DFT results

When chalcopyrite LiGaTe2 (I-42d) (temperature: 300, grain: 20, mass of: Li, mass: 65.0) is calculated with Boltzmann equation in r²SCAN, with Li's mass set to 65, the mean lattice thermal conductivity at 300 K by the Boltzmann equation in r2SCAN, with one element's mass changed is 3.59 W/(m K), the lattice thermal conductivity in its best direction at 300 K by the Boltzmann equation in r2SCAN, with one element's mass changed is 4.21 W/(m K), the lattice thermal conductivity in its worst direction at 300 K by the Boltzmann equation in r2SCAN, with one element's mass changed is 3.27 W/(m K), the ratio of the best direction's lattice thermal conductivity to the worst's at 300 K by the Boltzmann equation in r2SCAN, with one element's mass changed is 1.29, the mean lattice thermal conductivity with one isotope of each element at 300 K by the Boltzmann equation in r2SCAN, with one element's mass changed is 3.66 W/(m K) and the mean width of the phonons, as a share of their frequency, at 300 K by the Boltzmann equation in r2SCAN, with one element's mass changed is 1.35 %.

We ran r2SCAN on AlBaBO4 (R3) and found that its density is 4.20 g/cm³, its energy above competing phases is 25 meV/atom and its cohesive energy is 6.40 eV/atom.

When HgCuAgSiS4 (Pc) is calculated with r²SCAN+rVV10, the volume is 20.4 Å³ per atom.

When Mo7Ta (Im-3m) is calculated with r2SCAN, the formation energy is -0.07 eV per atom.

We ran r2SCAN on cubic antiperovskite Na3OI and found that its density is 3.45 g/cm³, its energy above competing phases is -1 meV/atom and its cohesive energy is 2.89 eV/atom.

When BeY2O4 (Pnma) is calculated with strained cells' stresses (r²SCAN), the longitudinal modulus, as AMSET was given it is 204 GPa.

When MnCa3O4 (C2/m) (temperature: 300, mass of: Mn, mass: 40.1) is calculated with Boltzmann equation in the hybrid HSE06, with Mn's mass set to 40.1 (remark: without scattering by spins), the mean lattice thermal conductivity at 300 K by the Boltzmann equation in HSE06, with one element's mass changed is 4.92 W/(m K), the lattice thermal conductivity in its best direction at 300 K by the Boltzmann equation in HSE06, with one element's mass changed is 5.78 W/(m K), the lattice thermal conductivity in its worst direction at 300 K by the Boltzmann equation in HSE06, with one element's mass changed is 4.42 W/(m K), the ratio of the best direction's lattice thermal conductivity to the worst's at 300 K by the Boltzmann equation in HSE06, with one element's mass changed is 1.31, the mean lattice thermal conductivity with one isotope of each element at 300 K by the Boltzmann equation in HSE06, with one element's mass changed is 4.96 W/(m K) and the lattice thermal conductivity along a at 300 K by the Boltzmann equation in HSE06, with one element's mass changed is 4.57 W/(m K).

We ran r²SCAN+rVV10 on Pr4BiTe3 (I4/mmm) (remark: 4f moments left out) and found that its net magnetic moment is 0.00 μB per atom.

We ran PBEsol on Sn4Au4Ba3(001) (Immm) and found that its surface energy is 0.64 J/m².

We ran HSE06 on AlZn2CuS4 (I-4) and found that its theoretical least direct gap is 3.10 eV.

We ran HSE06 on Cd3ZnS4 (I-42m) and found that its theoretical band gap is 2.32 eV.

We ran HSE06+D3 on SnS2 (P21/c) and found that its net magnetic moment is 0.00 μB per atom.